We ran DFT-LDA on osbornite (titanium mononitride) (-3% uniaxial strain along [001]) and found that its density of states within about 0.2 eV of the Fermi level is 0.381 states/eV per atom, its mean Fermi velocity is 7.624 10⁵ m/s, its energy relative to the unstrained cell is 19.55 meV/atom and its uniaxial stress, positive in tension is -23.49 GPa. We ran r2SCAN meta-GGA on B2 HfRu (Pm3̄m, No. 221) and found that its density of states within about 0.2 eV of the Fermi level is 0.179 states/eV per atom and its mean Fermi velocity is 6.818 10⁵ m/s.